Computed values

formula  system  functional  remark  result
gas-phase abstraction Co(Me-amd)2 + OH → Co(CH3NC(CH3)NCH2)(Me-amd) + H2O  Me-amd: N,N'-dimethylacetamidinate  PW6B95-D3(BJ)//ωB97X-D3(BJ)  the same calculation in ωB97M-V missed its lab check on transition metals' reaction enthalpies; spin-contaminated  ΔH of reaction at 298 K -143.9 kJ mol⁻¹
gas-phase formation of Mo(CH<sub>3</sub>)Cl<sub>4</sub> and In(CH<sub>3</sub>)<sub>2</sub>Cl from MoCl<sub>5</sub> and In(CH<sub>3</sub>)<sub>3</sub> via ligand exchange  -  CCSD(T)//ωB97X-D3(BJ)  not checked against measurements  ΔH of reaction at 298 K -82.5 kJ mol⁻¹
gas-phase ligand exchange Ir(Me-amd)(CO)2 + Zn(C2H5)2 → Ir(C2H5)(CO)2 + Zn(Me-amd)(C2H5)  Me-amd: N,N'-dimethylacetamidinate  PW6B95-D3(BJ)//ωB97X-D3(BJ)  not checked against measurements  ΔH of reaction at 298 K 49.9 kJ mol⁻¹
gas-phase protolysis Ti(N(CH3)2)3Cp + HI → Ti(N(CH3)2)3I + CpH  -  PBE0-D3(BJ)//ωB97X-D3(BJ)  the same calculation in ωB97M-V missed its lab check on transition metals' reaction enthalpies  ΔH of reaction at 298 K -55.0 kJ mol⁻¹
the gas-phase abstraction W((CH3)3CN)2(N(CH3)2)2 + H → W((CH3)3CN)2(CH3NCH2)(N(CH3)2) + H2  -  PW6B95-D3(BJ)//ωB97X-D3(BJ)  the same calculation in ωB97M-V missed its lab check on transition metals' reaction enthalpies  ΔH of reaction at 298 K -63.7 kJ mol⁻¹
the gas-phase ligand exchange MoH2Cp2 + TiCl4 → MoHCp2Cl + TiHCl3  -  PW6B95-D3(BJ)//ωB97X-D3(BJ)  not checked against measurements  ΔH of reaction at 298 K 107.9 kJ mol⁻¹
gas-phase formation of AlH<sub>2</sub>(CH<sub>3</sub>) and GeH<sub>3</sub>CH<sub>3</sub> from AlH(CH<sub>3</sub>)<sub>2</sub> and GeH<sub>4</sub> via ligand exchange  -  PBE0-D3(BJ)//ωB97X-D3(BJ)  not checked against measurements  ΔH of reaction at 298 K 17.1 kJ mol⁻¹
gas-phase formation of TiClF<sub>3</sub> and TiCl<sub>3</sub>F from TiF<sub>4</sub> and TiCl<sub>4</sub> via ligand exchange  -  PBE0-D3(BJ)//ωB97X-D3(BJ)  not checked against measurements  ΔH of reaction at 298 K 4.3 kJ mol⁻¹
gas-phase oxygen atom transfer reaction NiCl<sub>2</sub> + N<sub>2</sub>O → NiOCl<sub>2</sub> + N<sub>2</sub>  -  r²SCAN-D4//ωB97X-D3(BJ)  the same calculation in ωB97M-V missed its lab check on transition metals' reaction enthalpies  ΔH of reaction at 298 K 24.3 kJ mol⁻¹
metathesis reaction PtCl2(CO)2 + Al(C2H5)3 → Pt(C2H5)Cl(CO)2 + Al(C2H5)2Cl in the gas phase  -  CCSD(T)//ωB97X-D3(BJ)  not checked against measurements  ΔH of reaction at 298 K -131.8 kJ mol⁻¹
gas-phase ligand exchange Co(Me-amd)2 + BH3 → CoH(Me-amd) + BH2N(C(CH3)(NCH3))(CH3)  Me-amd: N,N'-dimethylacetamidinate  r²SCAN-D4//ωB97X-D3(BJ)  not checked against measurements  ΔH of reaction at 298 K -5.2 kJ mol⁻¹
gas-phase formation of MoO(CH<sub>3</sub>)Cl<sub>3</sub> and In(CH<sub>3</sub>)<sub>2</sub>Cl from MoOCl<sub>4</sub> and In(CH<sub>3</sub>)<sub>3</sub> via ligand exchange  -  PBE0-D3(BJ)//ωB97X-D3(BJ)  not checked against measurements  ΔH of reaction at 298 K -74.1 kJ mol⁻¹
homogeneous gas-phase silylation step Co(CH<sub>2</sub>CHCH<sub>2</sub>)(CO)<sub>3</sub> + SiHCl<sub>3</sub> → Co(SiCl<sub>3</sub>)(CO)<sub>3</sub> + CH<sub>3</sub>CHCH<sub>2</sub>  -  PW6B95-D3(BJ)//ωB97X-D3(BJ)  not checked against measurements; an atom bridges the metal and another atom in the product  ΔH of reaction at 298 K 10.5 kJ mol⁻¹
gas-phase formation of RuH(O)F<sub>3</sub> and SiF(CH<sub>3</sub>)<sub>3</sub> from RuOF<sub>4</sub> and SiH(CH<sub>3</sub>)<sub>3</sub> via ligand exchange  -  PBE0-D3(BJ)//ωB97X-D3(BJ)  not checked against measurements; a species has a lower, rearranged form  ΔH of reaction at 298 K -184.0 kJ mol⁻¹
homogeneous gas-phase protolytic reaction between ReCl<sub>5</sub> and N<sub>2</sub>H<sub>4</sub> producing Re(NH<sub>2</sub>NH)Cl<sub>4</sub> and HCl  -  ωB97M-V//ωB97X-D3(BJ)  this method missed its lab check on transition metals' reaction enthalpies; strong spin-orbit coupling is left out  ΔH of reaction at 298 K -74.6 kJ mol⁻¹; ΔG<sub>r</sub> at 1 bar and 100 °C -72.8 kJ mol⁻¹; ΔG<sub>r</sub> at 1 bar and 200 °C -72.5 kJ mol⁻¹; ΔG<sub>r</sub> at 1 bar and 300 °C -72.4 kJ mol⁻¹; ΔG<sub>r</sub> at 1 bar and 400 °C -72.5 kJ mol⁻¹
gas-phase formation of HfH<sub>3</sub>(CH<sub>3</sub>O) and SiH<sub>3</sub>OCH<sub>3</sub> from HfH<sub>2</sub>(CH<sub>3</sub>O)<sub>2</sub> and SiH<sub>4</sub> via ligand exchange  -  PW6B95-D3(BJ)//ωB97X-D3(BJ)  not checked against measurements  ΔH of reaction at 298 K 124.1 kJ mol⁻¹
homogeneous gas-phase protolytic reaction between ScCl<sub>3</sub> and HBr producing ScBrCl<sub>2</sub> and HCl  -  ωB97M-V//ωB97X-D3(BJ)  this method missed its lab check on transition metals' reaction enthalpies  ΔH of reaction at 298 K 0.0 kJ mol⁻¹; ΔG<sub>r</sub> at 1 bar and 100 °C -2.5 kJ mol⁻¹; ΔG<sub>r</sub> at 1 bar and 200 °C -3.1 kJ mol⁻¹; ΔG<sub>r</sub> at 1 bar and 300 °C -3.6 kJ mol⁻¹; ΔG<sub>r</sub> at 1 bar and 400 °C -4.2 kJ mol⁻¹
gas-phase formation of Mo(CH<sub>3</sub>)<sub>3</sub>F<sub>3</sub> and Al(CH<sub>3</sub>)<sub>2</sub>F from Mo(CH<sub>3</sub>)<sub>2</sub>F<sub>4</sub> and Al(CH<sub>3</sub>)<sub>3</sub> via ligand exchange  -  CCSD(T)//ωB97X-D3(BJ)  not checked against measurements  ΔH of reaction at 298 K -82.4 kJ mol⁻¹
gas-phase reaction of Rh(CH<sub>2</sub>CHCH<sub>2</sub>)(CO)<sub>2</sub> with CH<sub>3</sub>OH giving the oxidative-addition product RhH(CH<sub>2</sub>CHCH<sub>2</sub>)(CH<sub>3</sub>O)(CO)<sub>2</sub>  -  CCSD(T)//ωB97X-D3(BJ)  the same calculation in ωB97M-V missed its lab check on transition metals' reaction enthalpies; the path may end in a higher isomer of the product  ΔH of reaction at 298 K 82.0 kJ mol⁻¹
homogeneous gas-phase protolytic reaction between Rh(CH<sub>2</sub>CHCH<sub>2</sub>)(CO)<sub>2</sub> and PH<sub>3</sub> producing Rh(PH<sub>2</sub>)(CO)<sub>2</sub> and CH<sub>3</sub>CHCH<sub>2</sub>  -  ωB97M-V//ωB97X-D3(BJ)  this method missed its lab check on transition metals' reaction enthalpies  ΔH of reaction at 298 K 74.4 kJ mol⁻¹; ΔG<sub>r</sub> at 1 bar and 100 °C 58.4 kJ mol⁻¹; ΔG<sub>r</sub> at 1 bar and 200 °C 54.0 kJ mol⁻¹; ΔG<sub>r</sub> at 1 bar and 300 °C 49.6 kJ mol⁻¹; ΔG<sub>r</sub> at 1 bar and 400 °C 45.3 kJ mol⁻¹
homogeneous gas-phase protolytic reaction between MoCl<sub>2</sub>F<sub>4</sub> and HCl producing MoCl<sub>3</sub>F<sub>3</sub> and HF  -  PBE0-D3(BJ)//ωB97X-D3(BJ)  the same calculation in ωB97M-V missed its lab check on transition metals' reaction enthalpies  ΔH of reaction at 298 K 14.8 kJ mol⁻¹
gas-phase formation of Rh(CH<sub>2</sub>CHCH<sub>2</sub>)<sub>2</sub>(C<sub>2</sub>H<sub>5</sub>) and Zn(CH<sub>2</sub>CHCH<sub>2</sub>)(C<sub>2</sub>H<sub>5</sub>) from Rh(CH<sub>2</sub>CHCH<sub>2</sub>)<sub>3</sub> and Zn(C<sub>2</sub>H<sub>5</sub>)<sub>2</sub> via ligand exchange  -  ωB97M-V//ωB97X-D3(BJ)  not checked against measurements  ΔH of reaction at 298 K 57.3 kJ mol⁻¹; ΔG<sub>r</sub> at 1 bar and 100 °C 50.5 kJ mol⁻¹; ΔG<sub>r</sub> at 1 bar and 200 °C 49.2 kJ mol⁻¹; ΔG<sub>r</sub> at 1 bar and 300 °C 47.8 kJ mol⁻¹; ΔG<sub>r</sub> at 1 bar and 400 °C 46.6 kJ mol⁻¹
reaction of Co(acac)2 with SiCl<sub>4</sub> in the gas phase to give Co(acac)Cl and SiCl<sub>3</sub>OC(CH<sub>3</sub>)(CHC(CH<sub>3</sub>)(O))  acac: acetylacetonate  PW6B95-D3(BJ)//ωB97X-D3(BJ)  not checked against measurements  ΔH of reaction at 298 K 53.5 kJ mol⁻¹
the gas-phase ligand exchange WH(O)Cl3 + AlH3 → WH2(O)Cl2 + AlH2Cl  -  CCSD(T)//ωB97X-D3(BJ)  not checked against measurements  ΔH of reaction at 298 K -97.1 kJ mol⁻¹
protonolysis channel of the gas-phase InF<sub>3</sub> + CH<sub>3</sub>CH(CH<sub>3</sub>)OH reaction leading to In(CH<sub>3</sub>CH(CH<sub>3</sub>)O)F<sub>2</sub> + HF  -  PBE0-D3(BJ)//ωB97X-D3(BJ)  -  ΔH of reaction at 298 K 9.6 kJ mol⁻¹
gas-phase reaction between BCl<sub>3</sub> and SiHCl yielding the insertion product BCl<sub>2</sub>SiHCl<sub>2</sub>  -  ωB97M-V//ωB97X-D3(BJ)  -  ΔH of reaction at 298 K -182.4 kJ mol⁻¹; ΔG<sub>r</sub> at 1 bar and 100 °C -127.4 kJ mol⁻¹; ΔG<sub>r</sub> at 1 bar and 200 °C -111.9 kJ mol⁻¹; ΔG<sub>r</sub> at 1 bar and 300 °C -96.3 kJ mol⁻¹; ΔG<sub>r</sub> at 1 bar and 400 °C -80.9 kJ mol⁻¹
homogeneous gas-phase protolytic reaction between Al(OH)<sub>2</sub>Cl and H<sub>2</sub>O producing Al(OH)<sub>3</sub> and HCl  -  CCSD(T)//ωB97X-D3(BJ)  -  ΔH of reaction at 298 K 19.4 kJ mol⁻¹
gas-phase reaction WF6 + Si(NH2)(OSiH3)3 → W(NH2)F5 + SiF(OSiH3)3  second reactant: a molecular model of an amino group on oxide; surface modeled: silicon oxynitride  CCSD(T)//ωB97X-D3(BJ)  not checked against measurements  ΔH of reaction at 298 K -48.9 kJ mol⁻¹
gas-phase formation of ZrH<sub>2</sub>F<sub>2</sub> and BH<sub>2</sub>F from ZrHF<sub>3</sub> and BH<sub>3</sub> via ligand exchange  -  ωB97M-V//ωB97X-D3(BJ)  not checked against measurements  ΔH of reaction at 298 K 80.9 kJ mol⁻¹; ΔG<sub>r</sub> at 1 bar and 100 °C 75.3 kJ mol⁻¹; ΔG<sub>r</sub> at 1 bar and 200 °C 73.9 kJ mol⁻¹; ΔG<sub>r</sub> at 1 bar and 300 °C 72.5 kJ mol⁻¹; ΔG<sub>r</sub> at 1 bar and 400 °C 71.2 kJ mol⁻¹
gas-phase ligand exchange Ir(acac)(cod) + SiH(CH3)3 → IrH(cod) + Si(CH3)3(OC(CH3)(CHC(CH3)(O)))  acac: acetylacetonate, cod: 1,5-cyclooctadiene  PBE0-D3(BJ)//ωB97X-D3(BJ)  not checked against measurements  ΔH of reaction at 298 K 142.2 kJ mol⁻¹
gas-phase reaction between SiH<sub>2</sub>I<sub>2</sub> and GeH<sub>2</sub> yielding the insertion product GeH<sub>2</sub>ISiH<sub>2</sub>I  -  r²SCAN-D4//ωB97X-D3(BJ)  -  ΔH of reaction at 298 K -199.3 kJ mol⁻¹
homogeneous gas-phase protolytic reaction between InCl<sub>3</sub> and CH<sub>3</sub>CH<sub>2</sub>OH producing In(CH<sub>3</sub>CH<sub>2</sub>O)Cl<sub>2</sub> and HCl  -  CCSD(T)//ωB97X-D3(BJ)  -  ΔH of reaction at 298 K 69.2 kJ mol⁻¹